First-principles data

Within optB88-vdW//rev-vdW-DF2, CH3C(O)CC(CH)O* + O* -> CH2C(O)CC(CH)O* + OH* on Mo (110) (remark: not checked against measurements) is found to have an energy change of the surface reaction, each species adsorbed on its own of 1.19 eV.
the surface step RuCl* + H* → Ru* + HCl* on the Ru(0001) surface was studied in r²SCAN+rVV10//rev-vdW-DF2 (remark: this method puts whole depositions too far uphill), where its energy change of the surface reaction, each species adsorbed on its own equals 2.01 eV.